## B2 cobalt monosilicide, treated as non-magnetic
RPA@PBEsol results
remark: doubtful: it includes the strain energy of another functional's geometry
relative energy (reference: run with ferromagnetic initial moments): 28.11 meV per Co atom

## CoPtBr6 (C2/m), ferromagnetic (001) sheets with alternating magnetization
HSE results
remark: doubtful: it includes the strain energy of another functional's geometry
relative energy (reference: run with ferromagnetic initial moments): -0.72 meV per Co atom

## CoSnF6 (I4/m), ferromagnetic (110) sheets with alternating magnetization
vdW-DF-cx results
remark: doubtful: it includes the strain energy of another functional's geometry
relative energy (reference: run with ferromagnetic initial moments): -1.24 meV per Co atom

## Y3CoGaS7 (P63), treated as non-magnetic
GGA-PBEsol results
relative energy (reference: run with ferromagnetic initial moments): 104.5 meV per Co atom

## Co6Ga5Ge (Cmmm), treated as non-magnetic
r²SCAN results
remark: doubtful: it includes the strain energy of another functional's geometry
relative energy (reference: run with ferromagnetic initial moments): 76.57 meV per Co atom

## CoPt7 (Fm-3m), ferromagnetic (111) sheets with alternating magnetization
TM results
remark: doubtful: it includes the strain energy of another functional's geometry
relative energy (reference: run with ferromagnetic initial moments): 7.59 meV per Co atom

## Co3Si (Pm-3m), ferromagnetic (111) sheets with alternating magnetization
HSE12s results
remark: doubtful: it includes the strain energy of another functional's geometry
relative energy (reference: run with ferromagnetic initial moments): 301.6 meV per Co atom

## CoPd2 (C2/m), treated as non-magnetic
HSE results
remark: doubtful: it includes the strain energy of another functional's geometry
relative energy (reference: run with ferromagnetic initial moments): 2117 meV per Co atom